Calculated properties

lanthanum rhodium phosphide La3Rh9P2 (P-3m1)
functional: r2SCAN
net magnetization: 0.050 T
degree of spin polarisation at the Fermi energy: -33 %

C4H18Ca2Cl4O8 (P21/c)
functional: r2SCAN+rVV10
energy above the convex hull: 89 meV/atom
atomisation energy per atom: 4.06 eV/atom
density: 1.83 g/cm3